Calculated properties

When CsO<sub>4</sub>TaTl<sub>2</sub> in Cm, #8 is calculated with HSE06 (remark: without LO-TO splitting), the top optical phonon is 863 cm⁻¹.